Computed values

InGaZnO4 with an amorphous structure, one H2O molecule, lowest-energy interstitial site of one cell, centre 2.07 Å from the nearest pristine host atom, shortest contact with the host H···O 1.62 Å by r²SCAN+rVV10 (remark: not checked against measurements; a learned potential made the glass; for the intact gas, which may also react with the glass) → solution energy (from the free gas, negative if bound) -0.94 eV, zero-point correction to the solution energy 0.12 eV
amorphous InGaZnO_x (In/Ga/Zn molar ratio 3/1/1), In atom (bonded to 5 O at 2.07 to 2.26 Å), defect-free, melt-quenched sample 1 by LAK on r²SCAN geometries (remark: such values missed their lab check, which had only other elements; a learned potential made the glass) → quadrupole coupling C_Q of ¹¹⁵In 181 MHz
reaction N2* → 2 N* on Si-terminated CoSi2(111) precovered with 16.1 Si per nm², in-plane cell area 1.12 nm² by rev-vdW-DF2 (remark: not checked against measurements; the surface itself rearranges; the products may have a lower form, or attract) → reaction energy (each species adsorbed separately) 0.35 eV
GaAs (space group F-43m), arsenic vacancy in the gallium core of the 30° Shockley partial, Burgers vector 1/6⟨112⟩, line along ⟨110⟩, glide plane (111), core structure: glide set, with its core atoms paired along the line, one defect per 16.0 Å of line by DFT (r2SCAN) (remark: this method missed its lab check in Si; includes the potential of a charged line, which depends on the cell) → binding energy to the dislocation (positive if they attract, Fermi level 0.18 eV above the valence band) 1.11 eV, binding energy to the dislocation (positive if they attract, Fermi level 0.88 eV above the valence band) 0.98 eV
the reaction Al(hfac)(CH3)2* → Al(hfac)(CH3)* + CH3* on Cu(111), hfac: hexafluoroacetylacetonate by harmonic transition-state theory on rev-vdW-DF2 (remark: this method missed its lab check on barriers) → log10 of the forward rate constant in s⁻¹ (200 °C) 5.0, log10 of the forward rate constant in s⁻¹ (300 °C) 6.0, log10 of the forward rate constant in s⁻¹ (400 °C) 6.6, log10 of the backward rate constant in s⁻¹ (300 °C, per site at unit coverages) 5.3, log10 of the reaction probability per collision from the gas (300 °C) -6.8
β-Si3N4(0001) surface with 6.0 NH2 and 6.0 NH groups per nm², I atom (in H7HfIN3Si; bonded to Si) of the adsorbed product of the step Hf-N-H* + SiH2I2 → Hf-N-SiH2I* + HI (earlier: HfCl4 binds at N-H and loses Cl as HCl, then NH3 replaces the grafted group's Cl with NH2, releasing HCl (three times)), adsorbed at a surface density of 0.67 × 10¹⁴ per cm² by r²SCAN ΔSCF on r²SCAN+rVV10 geometries (remark: its lab check passed, but had no case like this; the product may have lower forms) → core-level I 3d5/2 binding energy (from the vacuum level of the adsorbate-free surface, calibrated to one measured line) 623.95 eV
Ru2Al3 (space group I4/mmm), Mg_{Ru} defect by r²SCAN + defect scattering theory (remark: not checked against measurements) → residual resistivity in the dilute limit (averaged over directions) 31.8 μΩ cm per at.%, residual resistivity in the dilute limit (along a) 20.8 μΩ cm per at.%, residual resistivity in the dilute limit (along c) 53.8 μΩ cm per at.%
amorphous Ga2O3, O atom (bonded to 4 Ga; 2.96 Å from the defect) at an O vacancy holding one H (charge -1; as H on metal; the missing O was bonded to 3 Ga; nearest metals Ga at 1.6 Å, Ga at 1.6 Å, Ga at 2.1 Å, Ga at 3.3 Å and Ga at 3.4 Å) by LAK on r²SCAN geometries (remark: such values missed their lab check; a learned potential made the glass; metals trap two of the electrons, and in HSE06 such forms are almost never as stable as charge +1) → quadrupole coupling C_Q of ¹⁷O 1.20 MHz
NiSi (space group Pnma), P_{Si} defect by RPBE + defect scattering theory (remark: not checked against measurements) → residual resistivity in the dilute limit (averaged over directions) 2.56 μΩ cm per at.%
short-circuited Fe(001)/BaTiO3(001)/Fe(001) capacitor with a tetragonal P4mm film, 17 cation layers, TiO2-terminated, bcc Fe strained to match the film, abrupt interfaces, single domain by r²SCAN+rVV10 (remark: this method missed its lab check; carriers spilled into the film in r2SCAN+rVV10, so barriers and fields reflect a pinned band edge, not the interface; includes any change in the interface's bonding) → change in the electron barrier on polarization switching (pointing away from the electrode minus toward it) 0.25 eV, change in the electron barrier on polarization switching (pointing away from the electrode minus toward it, scaled to a thick film) 0.29 eV, effective screening length 0.037 Å
amorphous InGaZnO_x (In/Ga/Zn molar ratio 5/1/3), Zn atom (bonded to 4 O; 2.45 Å from the defect) at interstitial H (charge -1; as a hydroxyl; nearest metals Zn at 2.4 Å, Zn at 2.5 Å, In at 2.5 Å, In at 2.9 Å and In at 3.3 Å) by HSE06 on r²SCAN geometries (remark: such values missed their lab check; a learned potential made the glass; it may ionize in a larger cell; metals trap two of the electrons, and in HSE06 such forms are almost never as stable as charge +1; includes a lasting rearrangement of the glass) → quadrupole coupling C_Q of ⁶⁷Zn 18.5 MHz
HfZrO4 (space group Pc), O_{i} defect, polar orthorhombic, layer-by-layer Hf/Zr ordering on (001), defect charge 0, O site (nearest neighbors: 2 Zr at 2.04–2.16 Å, 1 Hf at 2.13 Å) by DFT (r2SCAN) (remark: such values missed their lab check) → initial-state O 1s binding-energy shift from the perfect crystal (one atom 0.0 Å from the defect's centre) 2.04 eV, initial-state O 1s binding-energy shift from the perfect crystal (one atom 1.5 Å from the defect's centre) 2.37 eV, initial-state O 1s binding-energy shift from the perfect crystal (mean over 2 atoms 2.5 Å from the defect's centre, the lower in value of 2 sorts there) -0.12 eV, initial-state O 1s binding-energy shift from the perfect crystal (one atom 2.5 Å from the defect's centre, the higher in value of 2 sorts there) -0.03 eV, initial-state O 1s binding-energy shift from the perfect crystal (one atom 2.7 Å from the defect's centre, the lower in value of 2 sorts there) 0.02 eV, initial-state O 1s binding-energy shift from the perfect crystal (one atom 2.7 Å from the defect's centre, the higher in value of 2 sorts there) 0.11 eV